At the r2SCAN+U + spin-orbit coupling level, electrons in HT-LiCoO2 shows a 300 K Seebeck coefficient when doped to 1e+18 carriers per cubic centimeter of -727 uV/K, a 300 K Seebeck coefficient when doped to 1e+19 carriers per cubic centimeter of -529 uV/K, a 300 K Seebeck coefficient when doped to 1e+20 carriers per cubic centimeter of -333 uV/K and a 300 K Seebeck coefficient when doped to 1e+21 carriers per cubic centimeter of -153 uV/K.
At the r2SCAN + spin-orbit coupling level, holes in HgP2 [R3m, No. 160] (remark: The undoped crystal's own electrons and holes change the coefficient by 10 μV/K or more up to 10¹⁸ per cm³ at 600 K and up to 10¹⁹ at 900 K, and the second set's often at heavier doping and lower temperature too. Those values, of which some even have their sign reversed, hang on the gap, and on giving electrons and holes the same relaxation time. r2SCAN usually makes a gap too narrow. HSE06 gives these bands a gap of 0.66 eV) shows a 300 K Seebeck coefficient when doped to 1e+18 carriers per cubic centimeter of 721 uV/K, a 300 K Seebeck coefficient when doped to 1e+19 carriers per cubic centimeter of 522 uV/K, a 300 K Seebeck coefficient when doped to 1e+20 carriers per cubic centimeter of 325 uV/K and a 300 K Seebeck coefficient when doped to 1e+21 carriers per cubic centimeter of 135 uV/K.
According to r2SCAN + spin-orbit coupling, electrons in NbP [I41md, No. 109] (remark: The undoped crystal's own electrons and holes change the coefficient by 10 μV/K or more up to 10²⁰ per cm³ at 300 K, up to 10²¹ at 600 K and up to 10²¹ at 900 K, and the second set's often at heavier doping and lower temperature too. Those values hang on the overlap, and on giving electrons and holes the same relaxation time. r2SCAN can close a real gap. HSE06 gives these bands no gap) has a 300 K Seebeck coefficient when doped to 1e+18 carriers per cubic centimeter of -26 uV/K, a 300 K Seebeck coefficient when doped to 1e+19 carriers per cubic centimeter of -31 uV/K, a 300 K Seebeck coefficient when doped to 1e+20 carriers per cubic centimeter of -56 uV/K and a 300 K Seebeck coefficient when doped to 1e+21 carriers per cubic centimeter of -46 uV/K.
According to r2SCAN + spin-orbit coupling, electrons in orthorhombic antiperovskite Ca3GeO [Pnma, No. 62] (remark: The undoped crystal's own electrons and holes change the coefficient by 10 μV/K or more up to 10¹⁸ per cm³ at 600 K and up to 10¹⁹ at 900 K, and the second set's often at heavier doping and lower temperature too. Those values hang on the gap, and on giving electrons and holes the same relaxation time. r2SCAN usually makes a gap too narrow. HSE06 gives these bands a gap of 0.65 eV) has a 300 K Seebeck coefficient when doped to 1e+18 carriers per cubic centimeter of -363 uV/K, a 300 K Seebeck coefficient when doped to 1e+19 carriers per cubic centimeter of -180 uV/K and a 300 K Seebeck coefficient when doped to 1e+20 carriers per cubic centimeter of -62 uV/K.
At the r2SCAN + spin-orbit coupling level, electrons in CaRh2O4 [Fd-3m, No. 227] shows a 300 K Seebeck coefficient when doped to 1e+18 carriers per cubic centimeter of -655 uV/K, a 300 K Seebeck coefficient when doped to 1e+19 carriers per cubic centimeter of -457 uV/K, a 300 K Seebeck coefficient when doped to 1e+20 carriers per cubic centimeter of -263 uV/K and a 300 K Seebeck coefficient when doped to 1e+21 carriers per cubic centimeter of -100 uV/K.
At the HSE06 + spin-orbit coupling level, holes in LaMoO5 [P21/c, No. 14] (remark: The holes are so heavy that they may hop rather than move in bands, which the calculation assumes) shows a 300 K Seebeck coefficient when doped to 1e+18 carriers per cubic centimeter of 780 uV/K, a 300 K Seebeck coefficient when doped to 1e+19 carriers per cubic centimeter of 582 uV/K, a 300 K Seebeck coefficient when doped to 1e+20 carriers per cubic centimeter of 383 uV/K and a 300 K Seebeck coefficient when doped to 1e+21 carriers per cubic centimeter of 175 uV/K.
At the r2SCAN + spin-orbit coupling level, holes in SrZnBi2 [I4/mmm] (remark: The undoped crystal's own electrons and holes change the coefficient by 10 μV/K or more up to 10²⁰ per cm³ at 300 K, up to 10²¹ at 600 K and up to 10²¹ at 900 K, and the second set's often at heavier doping and lower temperature too. Those values, of which some even have their sign reversed, hang on the overlap, and on giving electrons and holes the same relaxation time. r2SCAN can close a real gap. HSE06 gives these bands no gap) shows a 300 K Seebeck coefficient when doped to 1e+18 carriers per cubic centimeter of -33 uV/K, a 300 K Seebeck coefficient when doped to 1e+19 carriers per cubic centimeter of -30 uV/K, a 300 K Seebeck coefficient when doped to 1e+20 carriers per cubic centimeter of -6 uV/K and a 300 K Seebeck coefficient when doped to 1e+21 carriers per cubic centimeter of 31 uV/K.
According to HSE06 + spin-orbit coupling, electrons in Cd2OTe [I-42d, No. 122] has a 300 K Seebeck coefficient when doped to 1e+18 carriers per cubic centimeter of -190 uV/K and a 300 K Seebeck coefficient when doped to 1e+19 carriers per cubic centimeter of -61 uV/K.
At the r2SCAN + spin-orbit coupling level, holes in BaSeF6 [R-3m, No. 166] shows a 300 K Seebeck coefficient when doped to 1e+18 carriers per cubic centimeter of 681 uV/K, a 300 K Seebeck coefficient when doped to 1e+19 carriers per cubic centimeter of 483 uV/K, a 300 K Seebeck coefficient when doped to 1e+20 carriers per cubic centimeter of 289 uV/K and a 300 K Seebeck coefficient when doped to 1e+21 carriers per cubic centimeter of 120 uV/K.
According to r2SCAN + spin-orbit coupling, electrons in Sr2MgBiSb [Cmc21, No. 36] (remark: The undoped crystal's own electrons and holes change the coefficient by 10 μV/K or more up to 10¹⁸ per cm³ at 900 K, and the second set's often at heavier doping and lower temperature too. Those values hang on the gap, and on giving electrons and holes the same relaxation time. r2SCAN usually makes a gap too narrow. HSE06 gives these bands a gap of 0.88 eV) has a 300 K Seebeck coefficient when doped to 1e+18 carriers per cubic centimeter of -383 uV/K, a 300 K Seebeck coefficient when doped to 1e+19 carriers per cubic centimeter of -194 uV/K and a 300 K Seebeck coefficient when doped to 1e+20 carriers per cubic centimeter of -60 uV/K.
At the r2SCAN + spin-orbit coupling level, electrons in SrPtO3 [Cmcm, No. 63] (remark: The undoped crystal's own electrons and holes change the coefficient by 10 μV/K or more up to 10¹⁸ per cm³ at 900 K, and the second set's often at heavier doping and lower temperature too. Those values hang on the gap, and on giving electrons and holes the same relaxation time. r2SCAN usually makes a gap too narrow. HSE06 gives these bands a gap of 2.86 eV) shows a 300 K Seebeck coefficient when doped to 1e+18 carriers per cubic centimeter of -699 uV/K, a 300 K Seebeck coefficient when doped to 1e+19 carriers per cubic centimeter of -500 uV/K, a 300 K Seebeck coefficient when doped to 1e+20 carriers per cubic centimeter of -305 uV/K and a 300 K Seebeck coefficient when doped to 1e+21 carriers per cubic centimeter of -130 uV/K.
At the r2SCAN + spin-orbit coupling level, electrons in GaSnSbO6 [P-31c, No. 163] shows a 300 K Seebeck coefficient when doped to 1e+18 carriers per cubic centimeter of -299 uV/K, a 300 K Seebeck coefficient when doped to 1e+19 carriers per cubic centimeter of -125 uV/K and a 300 K Seebeck coefficient when doped to 1e+20 carriers per cubic centimeter of -32 uV/K.
According to r2SCAN + spin-orbit coupling, holes in BaRh2B2 [I4/mmm, No. 139] (remark: The undoped crystal's own electrons and holes change the coefficient by 10 μV/K or more up to 10²¹ per cm³ at 300 K, up to 10²¹ at 600 K and up to 10²¹ at 900 K, and the second set's often at heavier doping and lower temperature too. Those values hang on the overlap, and on giving electrons and holes the same relaxation time. r2SCAN can close a real gap) has a 300 K Seebeck coefficient when doped to 1e+18 carriers per cubic centimeter of 14 uV/K, a 300 K Seebeck coefficient when doped to 1e+19 carriers per cubic centimeter of 14 uV/K, a 300 K Seebeck coefficient when doped to 1e+20 carriers per cubic centimeter of 14 uV/K and a 300 K Seebeck coefficient when doped to 1e+21 carriers per cubic centimeter of 11 uV/K.
According to r2SCAN + spin-orbit coupling, holes in ZnBe3Te4 [P-43m] has a 300 K Seebeck coefficient when doped to 1e+18 carriers per cubic centimeter of 453 uV/K, a 300 K Seebeck coefficient when doped to 1e+19 carriers per cubic centimeter of 259 uV/K, a 300 K Seebeck coefficient when doped to 1e+20 carriers per cubic centimeter of 98 uV/K and a 300 K Seebeck coefficient when doped to 1e+21 carriers per cubic centimeter of 28 uV/K.
According to r2SCAN + spin-orbit coupling, holes in chalcopyrite LiInSe2 has a 300 K Seebeck coefficient when doped to 1e+18 carriers per cubic centimeter of 524 uV/K, a 300 K Seebeck coefficient when doped to 1e+19 carriers per cubic centimeter of 332 uV/K, a 300 K Seebeck coefficient when doped to 1e+20 carriers per cubic centimeter of 168 uV/K and a 300 K Seebeck coefficient when doped to 1e+21 carriers per cubic centimeter of 57 uV/K.
At the r2SCAN + spin-orbit coupling level, holes in KSc2F7 [Cmmm, No. 65] (remark: The holes are so heavy that they may hop rather than move in bands, which the calculation assumes) shows a 300 K Seebeck coefficient when doped to 1e+18 carriers per cubic centimeter of 837 uV/K, a 300 K Seebeck coefficient when doped to 1e+19 carriers per cubic centimeter of 639 uV/K, a 300 K Seebeck coefficient when doped to 1e+20 carriers per cubic centimeter of 441 uV/K and a 300 K Seebeck coefficient when doped to 1e+21 carriers per cubic centimeter of 248 uV/K.
At the r2SCAN + spin-orbit coupling level, holes in Hg3O2Cl2 [P21/c, No. 14] (remark: The undoped crystal's own electrons and holes change the coefficient by 10 μV/K or more up to 10¹⁹ per cm³ at 600 K and up to 10²⁰ at 900 K, and the second set's often at heavier doping and lower temperature too. Those values, of which some even have their sign reversed, hang on the gap, and on giving electrons and holes the same relaxation time. r2SCAN usually makes a gap too narrow. HSE06 gives these bands a gap of 1.29 eV) shows a 300 K Seebeck coefficient when doped to 1e+18 carriers per cubic centimeter of 677 uV/K, a 300 K Seebeck coefficient when doped to 1e+19 carriers per cubic centimeter of 480 uV/K, a 300 K Seebeck coefficient when doped to 1e+20 carriers per cubic centimeter of 286 uV/K and a 300 K Seebeck coefficient when doped to 1e+21 carriers per cubic centimeter of 114 uV/K.
According to HSE06 + spin-orbit coupling, electrons in RbPaF6 [Cmme, No. 67] (remark: The electrons are so heavy that they may hop rather than move in bands, which the calculation assumes) has a 300 K Seebeck coefficient when doped to 1e+18 carriers per cubic centimeter of -778 uV/K, a 300 K Seebeck coefficient when doped to 1e+19 carriers per cubic centimeter of -580 uV/K, a 300 K Seebeck coefficient when doped to 1e+20 carriers per cubic centimeter of -381 uV/K and a 300 K Seebeck coefficient when doped to 1e+21 carriers per cubic centimeter of -177 uV/K.
According to HSE06 + spin-orbit coupling, electrons in InGaN2 [I-42d, No. 122] has a 300 K Seebeck coefficient when doped to 1e+18 carriers per cubic centimeter of -233 uV/K, a 300 K Seebeck coefficient when doped to 1e+19 carriers per cubic centimeter of -82 uV/K and a 300 K Seebeck coefficient when doped to 1e+20 carriers per cubic centimeter of -23 uV/K.
According to HSE06 + spin-orbit coupling, holes in Ba2SrB2S6 [C2/m, No. 12] has a 300 K Seebeck coefficient when doped to 1e+18 carriers per cubic centimeter of 564 uV/K, a 300 K Seebeck coefficient when doped to 1e+19 carriers per cubic centimeter of 367 uV/K, a 300 K Seebeck coefficient when doped to 1e+20 carriers per cubic centimeter of 178 uV/K and a 300 K Seebeck coefficient when doped to 1e+21 carriers per cubic centimeter of 55 uV/K.
At the r2SCAN + spin-orbit coupling level, electrons in SiTeS [P21/c] shows a 300 K Seebeck coefficient when doped to 1e+18 carriers per cubic centimeter of -594 uV/K, a 300 K Seebeck coefficient when doped to 1e+19 carriers per cubic centimeter of -396 uV/K, a 300 K Seebeck coefficient when doped to 1e+20 carriers per cubic centimeter of -202 uV/K and a 300 K Seebeck coefficient when doped to 1e+21 carriers per cubic centimeter of -46 uV/K.
At the r2SCAN + spin-orbit coupling level, holes in CsV3O8 [P21/m, No. 11] (remark: The holes are so heavy that they may hop rather than move in bands, which the calculation assumes) shows a 300 K Seebeck coefficient when doped to 1e+18 carriers per cubic centimeter of 767 uV/K, a 300 K Seebeck coefficient when doped to 1e+19 carriers per cubic centimeter of 569 uV/K, a 300 K Seebeck coefficient when doped to 1e+20 carriers per cubic centimeter of 370 uV/K and a 300 K Seebeck coefficient when doped to 1e+21 carriers per cubic centimeter of 171 uV/K.
According to r2SCAN + spin-orbit coupling, holes in Sr3B2N4 [Pm-3m, No. 221] has a 300 K Seebeck coefficient when doped to 1e+18 carriers per cubic centimeter of 571 uV/K, a 300 K Seebeck coefficient when doped to 1e+19 carriers per cubic centimeter of 374 uV/K, a 300 K Seebeck coefficient when doped to 1e+20 carriers per cubic centimeter of 190 uV/K and a 300 K Seebeck coefficient when doped to 1e+21 carriers per cubic centimeter of 58 uV/K.
According to HSE06 + spin-orbit coupling, holes in AgZn2AlS4 [I-42m, No. 121] has a 300 K Seebeck coefficient when doped to 1e+18 carriers per cubic centimeter of 630 uV/K, a 300 K Seebeck coefficient when doped to 1e+19 carriers per cubic centimeter of 435 uV/K, a 300 K Seebeck coefficient when doped to 1e+20 carriers per cubic centimeter of 261 uV/K and a 300 K Seebeck coefficient when doped to 1e+21 carriers per cubic centimeter of 132 uV/K.
At the HSE06 + spin-orbit coupling level, holes in Ge3TeSe2 [P21/m, No. 11] shows a 300 K Seebeck coefficient when doped to 1e+18 carriers per cubic centimeter of 479 uV/K, a 300 K Seebeck coefficient when doped to 1e+19 carriers per cubic centimeter of 283 uV/K and a 300 K Seebeck coefficient when doped to 1e+20 carriers per cubic centimeter of 99 uV/K.
At the r2SCAN + spin-orbit coupling level, electrons in cubic LaAlO3 [Pm-3m, No. 221] shows a 300 K Seebeck coefficient when doped to 1e+18 carriers per cubic centimeter of -480 uV/K, a 300 K Seebeck coefficient when doped to 1e+19 carriers per cubic centimeter of -285 uV/K, a 300 K Seebeck coefficient when doped to 1e+20 carriers per cubic centimeter of -114 uV/K and a 300 K Seebeck coefficient when doped to 1e+21 carriers per cubic centimeter of -29 uV/K.
According to r2SCAN + spin-orbit coupling, electrons in CaScO(BO3) [Pnma, No. 62] has a 300 K Seebeck coefficient when doped to 1e+18 carriers per cubic centimeter of -645 uV/K, a 300 K Seebeck coefficient when doped to 1e+19 carriers per cubic centimeter of -447 uV/K, a 300 K Seebeck coefficient when doped to 1e+20 carriers per cubic centimeter of -254 uV/K and a 300 K Seebeck coefficient when doped to 1e+21 carriers per cubic centimeter of -80 uV/K.
At the HSE06 + spin-orbit coupling level, electrons in half-Heusler YPdSb [F-43m, No. 216] shows a 300 K Seebeck coefficient when doped to 1e+18 carriers per cubic centimeter of -581 uV/K, a 300 K Seebeck coefficient when doped to 1e+19 carriers per cubic centimeter of -387 uV/K, a 300 K Seebeck coefficient when doped to 1e+20 carriers per cubic centimeter of -192 uV/K and a 300 K Seebeck coefficient when doped to 1e+21 carriers per cubic centimeter of -47 uV/K.
At the r2SCAN + spin-orbit coupling level, holes in NaTl-type LiGa (remark: The undoped crystal's own electrons and holes change the coefficient by 10 μV/K or more up to 10²⁰ per cm³ at 300 K, up to 10²⁰ at 600 K and up to 10²⁰ at 900 K, and the second set's often at heavier doping and lower temperature too. Those values, of which some even have their sign reversed, hang on the overlap, and on giving electrons and holes the same relaxation time. r2SCAN can close a real gap. HSE06 gives these bands no gap) shows a 300 K Seebeck coefficient when doped to 1e+18 carriers per cubic centimeter of -10 uV/K, a 300 K Seebeck coefficient when doped to 1e+19 carriers per cubic centimeter of -9 uV/K, a 300 K Seebeck coefficient when doped to 1e+20 carriers per cubic centimeter of -2 uV/K and a 300 K Seebeck coefficient when doped to 1e+21 carriers per cubic centimeter of 12 uV/K.
According to HSE06 + spin-orbit coupling, electrons in Ag2MgSnSe4 [I-42m, No. 121] has a 300 K Seebeck coefficient when doped to 1e+18 carriers per cubic centimeter of -247 uV/K, a 300 K Seebeck coefficient when doped to 1e+19 carriers per cubic centimeter of -92 uV/K and a 300 K Seebeck coefficient when doped to 1e+20 carriers per cubic centimeter of -26 uV/K.
At the r2SCAN + spin-orbit coupling level, holes in C6H18O8P2Zn [C2/c] shows a 300 K Seebeck coefficient when doped to 1e+18 carriers per cubic centimeter of 717 uV/K, a 300 K Seebeck coefficient when doped to 1e+19 carriers per cubic centimeter of 519 uV/K, a 300 K Seebeck coefficient when doped to 1e+20 carriers per cubic centimeter of 319 uV/K and a 300 K Seebeck coefficient when doped to 1e+21 carriers per cubic centimeter of 104 uV/K.
According to HSE06 + spin-orbit coupling, electrons in SrCa(CO3)2 [Pmc21, No. 26] has a 300 K Seebeck coefficient when doped to 1e+18 carriers per cubic centimeter of -494 uV/K, a 300 K Seebeck coefficient when doped to 1e+19 carriers per cubic centimeter of -299 uV/K, a 300 K Seebeck coefficient when doped to 1e+20 carriers per cubic centimeter of -124 uV/K and a 300 K Seebeck coefficient when doped to 1e+21 carriers per cubic centimeter of -49 uV/K.